First-principles data

r2SCAN with spin–orbit coupling run on Mg₂HgSe₃ in Cc, monoclinic, free carriers (electrons) finished: thermoelectric power at 900 K and a carrier density of 1e+18 cm⁻³ = -428 μV/K, thermoelectric power at 900 K and a carrier density of 1e+19 cm⁻³ = -237 μV/K, thermoelectric power at 900 K and a carrier density of 1e+20 cm⁻³ = -89 μV/K
HSE06 with spin–orbit coupling run on α-uranium oxytetrafluoride, free carriers (electrons) (remark: The electrons are so heavy that they may hop rather than move in bands, which the calculation assumes) finished: thermoelectric power at 900 K and a carrier density of 1e+18 cm⁻³ = -884 μV/K, thermoelectric power at 900 K and a carrier density of 1e+19 cm⁻³ = -686 μV/K, thermoelectric power at 900 K and a carrier density of 1e+20 cm⁻³ = -487 μV/K, thermoelectric power at 900 K and a carrier density of 1e+21 cm⁻³ = -289 μV/K